We ran HSE06 on PdPt₂Fe₈Mn [#38] (+4.5% [001]/[010] shear strain) (remark: not the ground state) and found that its spin polarization ratio near the Fermi energy is -48.55 % and its highest spin magnetic moment among all atomic sites is 4.091 μ_B. When VKCs₂Br₆ [#225] (FM ordering) is calculated with r2SCAN, the spin polarization ratio near the Fermi energy is 99.96 % and the highest spin magnetic moment among all atomic sites is 1.963 μ_B. When Cu₂DyLaSi₂ [#164] is calculated with r2SCAN, the spin polarization ratio near the Fermi energy is -79.49 % and the highest spin magnetic moment among all atomic sites is 4.618 μ_B. When Al₃Co₆Y₂B [#187] (uniaxially strained by -3% along [0001], zero transverse strain) is calculated with r2SCAN (remark: doubtful), the spin polarization ratio near the Fermi energy is -45.30 %, the strain-induced change in total energy is 9.808 meV per atom and the uniaxial stress (tension positive) is -7.807 GPa. We ran HSE06 on Ga₅PtU [#123] and found that its spin polarization ratio near the Fermi energy is -6.37 %. We ran mBEEF on CuZn₃O₄ [#215] and found that its spin polarization ratio near the Fermi energy is -99.73 % and its highest spin magnetic moment among all atomic sites is 0.589 μ_B. We ran LDA on Co₃Ti₅ [#123] (remark: doubtful: the result may owe much to the strain of another method's geometry) and found that its spin polarization ratio near the Fermi energy is -0.34 % and its highest spin magnetic moment among all atomic sites is 0.305 μ_B. When MoCoCaSrO₆ [#82] is calculated with r2SCAN (remark: doubtful: two programs disagree under PBEsol), the spin polarization ratio near the Fermi energy is -97.22 %. When NiFe₂ [#164] (under biaxial strain of -1% in the (11-20) plane) is calculated with PBEsol (remark: doubtful), the spin polarization ratio near the Fermi energy is -40.45 %. We ran HSE06 on SnAlV₆ [#200] and found that its spin polarization ratio near the Fermi energy is -45.65 % and its highest spin magnetic moment among all atomic sites is 0.377 μ_B. When NiPt₂Co₃Pd₂ [#119] (under biaxial strain of +1.5% in the (100) plane) is calculated with PBEsol, the spin polarization ratio near the Fermi energy is -65.60 %, the highest spin magnetic moment among all atomic sites is 1.928 μ_B, the strain-induced change in total energy is 5.058 meV per atom and the half-trace of the in-plane stress tensor (compression negative) is 4.074 GPa. We ran LDA on Sr2HfNiO6 [P4/mmm] (-2.25% biaxial strain in the (110) plane, other dimensions held) and found that its spin polarization ratio near the Fermi energy is -7.58 % and its highest spin magnetic moment among all atomic sites is 0.052 μ_B. When RhMnAsO [#59] (parallel magnetic moments) is calculated with GAM (remark: doubtful), the spin polarization ratio near the Fermi energy is 35.78 %. We ran PBEsol on Al₂Co₄FeMo [#166] (remark: doubtful: two programs disagree under PBEsol) and found that its spin polarization ratio near the Fermi energy is 23.78 %. We ran r2SCAN on Al₄AgCoRu₃ [#42] (+3.6% biaxial strain parallel to (001), zero out-of-plane strain) and found that its spin polarization ratio near the Fermi energy is -16.80 %, its highest spin magnetic moment among all atomic sites is 2.176 μ_B, its strain-induced change in total energy is 41.22 meV per atom and its half-trace of the in-plane stress tensor (compression negative) is 12.08 GPa. We ran PBEsol on AlCo₈Nb₂Ta [#160] (uniaxial strain ε = +1% along [0001]) (remark: doubtful) and found that its spin polarization ratio near the Fermi energy is -3.62 %. When NiPd₃Fe₃Mn [#25] is calculated with r2SCAN, the spin polarization ratio near the Fermi energy is -56.44 % and the highest spin magnetic moment among all atomic sites is 3.893 μ_B. We ran r2SCAN on CoAu3 [Pm-3m] (remark: not the ground state; doubtful) and found that its spin polarization ratio near the Fermi energy is -19.29 %. When Hf3FeIr2 [P4/mmm] (+2.4% biaxial strain in the (001) plane) is calculated with SOGGA, the spin polarization ratio near the Fermi energy is 20.26 %, the highest spin magnetic moment among all atomic sites is 0.855 μ_B, the strain-induced change in total energy is 14.68 meV per atom and the half-trace of the in-plane stress tensor (compression negative) is 7.303 GPa. We ran r2SCAN on ordered GdCuAl₀.₅Ga₂.₅ [#38] (remark: doubtful) and found that its spin polarization ratio near the Fermi energy is -8.70 %. When Al₅Cu₄Mn [#123] (with the lattice vectors of MnCu₄Zn₅) is calculated with MS-PBEl (remark: doubtful), the spin polarization ratio near the Fermi energy is -15.88 %. When Hf2VS6 [R-3] is calculated with rev-vdW-DF2, the spin polarization ratio near the Fermi energy is 96.95 % and the highest spin magnetic moment among all atomic sites is 1.031 μ_B. When In₃VO₆ [#146] (FM ordering) is calculated with LDA, the spin polarization ratio near the Fermi energy is 91.97 % and the highest spin magnetic moment among all atomic sites is 1.613 μ_B. We ran vdW-DF on In₃Cd₂ZnMn [#12] and found that its spin polarization ratio near the Fermi energy is -13.83 % and its highest spin magnetic moment among all atomic sites is 3.745 μ_B. We ran WC on MnWN2 [P63/mmc] (remark: doubtful) and found that its spin polarization ratio near the Fermi energy is -8.68 %. When Ti₃VHfS₁₀ [#156] is calculated with rev-vdW-DF2, the spin polarization ratio near the Fermi energy is 28.99 % and the highest spin magnetic moment among all atomic sites is 1.047 μ_B. We ran OFR2 on ScFeBi₂O₆ [#123] and found that its spin polarization ratio near the Fermi energy is -81.11 %. When GaCuRbF₆ [#149] is calculated with MS-B86bl, the spin polarization ratio near the Fermi energy is -100 % and the highest spin magnetic moment among all atomic sites is 0.776 μ_B. When NiPtCoMn₃ [#99] is calculated with PBEsol, the spin polarization ratio near the Fermi energy is 19.22 % and the highest spin magnetic moment among all atomic sites is 3.498 μ_B. We ran PBEsol on Co₆UGe₆ [#191] (uniaxial strain ε = +1.6% along [11-20]) and found that its spin polarization ratio near the Fermi energy is 28.79 %, its highest spin magnetic moment among all atomic sites is 1.556 μ_B, its strain-induced change in total energy is 2.619 meV per atom and its uniaxial stress (tension positive) is 3.842 GPa. When Sn₃V₂S₆Se₄ [#156] (uniaxially strained by +3% along [11-20], zero transverse strain) is calculated with r2SCAN+D3(BJ), the spin polarization ratio near the Fermi energy is 67.41 %, the highest spin magnetic moment among all atomic sites is 1.369 μ_B, the strain-induced change in total energy is 1.528 meV per atom and the uniaxial stress (tension positive) is 2.477 GPa. When Ru₅FeSi₄ [#123] is calculated with LDA (remark: not the ground state), the spin polarization ratio near the Fermi energy is -1.58 % and the highest spin magnetic moment among all atomic sites is 2.771 μ_B.